Calculated properties

## gallium mononitride, Ca-Mg pair (Ca<sub>Ga</sub>–Mg<sub>Ga</sub>), charge -1, spin 1/2, about Cs symmetry, nucleus: Ga with 4 N at 1.94 to 1.95 Å, 3.35 Å from the atom with the most spin
r2SCAN on HSE06 geometries results
quadrupole coupling eQVzz/h of ⁶⁹Ga: 3.91 MHz
net spin on the atom (in its Voronoi cell): -0.002 electrons

## alpha-quartz silicon(IV) oxide, Ge-Na pair (Ge<sub>Si</sub>–Na<sub>i</sub>), charge 0, spin 1/2, about C1 symmetry, nucleus: O with 2 Si at 1.61 Å, 3.63 Å from the atom with the most spin
DFT-HSE06 results
remark: this charge is never the stable one
net p spin on the atom (in its PAW sphere): 0.003 electrons

## gas-phase ligand exchange MoCp2Cl2 + AlH3 → MoHCpCl2 + AlH2Cp
ωB97M-V//ωB97X-D3(BJ) results
Eckart tunneling factor at the highest transition state (100 °C, triplet path): 1
Eckart tunneling factor at the highest transition state (200 °C, triplet path): 1
Eckart tunneling factor at the highest transition state (300 °C, triplet path): 1
Eckart tunneling factor at the highest transition state (400 °C, triplet path): 1

## fluorinated wurtzite ZnO(10-10) slab, 11.9 F per nm², Cl atom (in BCl2; bonded to B; one of 2 alike) of reacted BCl3 (split into BCl2 (on O) and Cl (on Zn)), coverage 0.75 per nm²
HSE06 ΔSCF on r2SCAN+rVV10 geometries results
remark: its lab check passed, but had no case like this; the surface is metastable, as it has a lower form; other products may be lower
core-level Cl 2p3/2 binding energy (from the vacuum level of the adsorbate-free surface, calibrated to one measured line): 206.52 eV

## a-In–Ga–Zn–O with cation ratio In:Ga:Zn = 1:3:2, O atom (bonded to 1 In, 1 Ga and 2 Zn at 1.94 to 2.19 Å), defect-free, quenched sample 6
HSE06 on r2SCAN geometries results
remark: such values missed their lab check; a learned potential made the glass
quadrupole coupling C_Q of ¹⁷O: 1.77 MHz

## In-Ga-O in the amorphous phase (In:Ga at. ratio 2:1), Ga atom (bonded to 5 O; 3.17 Å from the defect) at interstitial H (charge -1; as H on metal; nearest metals In at 2.0 Å, In at 2.0 Å, Ga at 3.0 Å, Ga at 3.2 Å and In at 3.5 Å)
LAK on r2SCAN geometries results
remark: such values missed their lab check; a learned potential made the glass; usually not the lowest form at this charge; includes a lasting rearrangement of the glass; the sign means little, as η is near 1
quadrupole coupling C_Q of ⁷¹Ga: -15.8 MHz

## reaction Ru(dmpd)2* → Ru(CH3C(CH)CHC(CH2)CH3)(dmpd)* + H* on Ru(0001) precovered with 7.5 O per nm², 1.59 nm² cell, dmpd: 2,4-dimethylpentadienyl
harmonic transition-state theory on RPBE//rev-vdW-DF2 results
remark: any barrier to entering the layer is left out; may be too fast, as any rise to the separated fragments isn't counted
log10 of the reaction probability per collision from the gas (300 °C, if the layer doesn't block it): -21.0

## I adatom on Ir(111) precovered with 7.8 CO per nm², 1.03 nm² cell
rev-vdW-DF2 results
remark: the layer rearranges into a higher form than its reference, and a lower one may exist
net Bader charge on the adsorbate: 0.09 e
work function change on adsorption: -0.27 eV
highest harmonic wavenumber of the adsorbate: 122 cm-1